DFT results

compound & case & method & remark & result \\
\hline
otherwise hydrogen-covered silicon (001)-(2×1) surface & reaction AsH2C(CH3)3(g) → AsHC(CH3)3* + H* (dissociative adsorption) at neighbouring atoms of two dimers in one row (bare Si and bare Si), in-plane supercell area 2.36 nm² & ωB97M-V//r²SCAN+rVV10 & not checked against measurements & E_ads before reaction (negative = bound) -1.53 eV; reaction energy from separated reactants to product -3.21 eV \\
WF6* + SiI3* → WF5* + SiFI3* on tetragonal WSi2(112) (Si termination) & - & r²SCAN+rVV10//rev-vdW-DF2 & this method puts whole depositions too far uphill & ΔE_rxn (species adsorbed separately) 0.36 eV \\